{"compound": "MgIr2CoC", "space_group": "P4/mmm", "method": "r2SCAN meta-GGA", "electronic DOS in a window of about ±0.2 eV centered on the Fermi energy [states/eV per atom]": 0.287, "spin polarization P close to the Fermi level [%]": -47.77, "G_VRH [GPa]": 107.6, "Young's modulus (Voigt–Reuss–Hill average) [GPa]": 278.1, "C11 [GPa]": 506.7, "C12 [GPa]": 160.6}
{"compound": "SnTi2", "space_group": "P63/mmc, no. 194", "method": "mTASK", "electronic DOS in a window of about ±0.2 eV centered on the Fermi energy [states/eV per atom]": 0.316}